Simulation summary

We ran r²SCAN on Ca2Au7Zn2 in C2/m and found that its states at the Fermi level is 0.34 per eV per atom. When SnAu₂Sr in P6₃/mmc, No. 194 is calculated with r²SCAN, the states at the Fermi level is 0.42 per eV per atom.